DFT results

At the r2SCAN with HSE06 band edges level, Al on Sn's site in Ag2ZnSnS4 [I-42m] (in the growth that favours it most) shows a defect formation energy E^f for a mid-gap Fermi level of 0.48 eV.
At the r2SCAN with HSE06 band edges level, Cl on O's site in Bi4O7 [P-1] (site 2i at 0.1 0.68 0.54, in equilibrium with the phases into which the crystal would decompose) (remark: further charges may be stable) shows a defect formation energy E^f for a mid-gap Fermi level of 1.80 eV.
At the r2SCAN with HSE06 band edges level, a substitutional Si impurity at the B site in neodymium metaborate [C2/c] (8f site at (0.23, 0.43, 0.08), most favorable growth conditions for the defect) shows a defect formation energy E^f for a mid-gap Fermi level of 0.72 eV.
According to r2SCAN with HSE06 band edges, interstitial H in AuSbO3 [C2/m] (in equilibrium with the phases into which the crystal would decompose) (remark: further charges may be stable; The perfect crystal gains by a distortion that a defect or a carrier set off in another calculation, so it is probably unstable at 0 K, and these numbers are for the undistorted form) has a defect formation energy E^f for a mid-gap Fermi level of 1.19 eV.
At the r2SCAN with HSE06 band edges level, Ta vacancy in Sr2RhTaO6 [I4/m] (in the growth that favours it most) (remark: further charges may be stable) shows a defect formation energy E^f for a mid-gap Fermi level of 1.91 eV.
According to r2SCAN with HSE06 band edges, Te vacancy in In6TeO12 [R-3] (in the growth that favours it most) (remark: further charges may be stable) has a defect formation energy E^f for a mid-gap Fermi level of 7.82 eV.
According to r2SCAN with HSE06 band edges, P on Si's site in zinc-blende GeSi [F-43m] (in the growth that favours it most) (remark: further charges may be stable) has a defect formation energy E^f for a mid-gap Fermi level of 0.69 eV.
At the r2SCAN with HSE06 band edges level, a vacancy on the N sublattice in strontium thiocyanate [C2/c] (μi fixed by the host's decomposition phases) (remark: further charges may be stable) shows a defect formation energy E^f for a mid-gap Fermi level of 3.54 eV.
At the r2SCAN with HSE06 band edges level, a vacancy on the F sublattice in barium fluorogermanate [R-3m] (in the growth limit that most favours this defect) shows a defect formation energy E^f for a mid-gap Fermi level of 0.57 eV.
According to r2SCAN+rVV10 with HSE06 band edges, a substitutional Co impurity at the Zn site in hexagonal zinc telluride [P6_3mc] (in the growth limit that most favours this defect) has a defect formation energy E^f for a mid-gap Fermi level of 0.41 eV.
According to r2SCAN with HSE06 band edges, Be on B's site in NaBS2O8 [P2/c] (in the growth that favours it most) (remark: further charges may be stable) has a defect formation energy E^f for a mid-gap Fermi level of -0.67 eV.
According to r2SCAN+rVV10 with HSE06 band edges, interstitial H in Al2SrSe4 [Cccm] (in the growth limit that most favours this defect) has a defect formation energy E^f for a mid-gap Fermi level of 2.38 eV.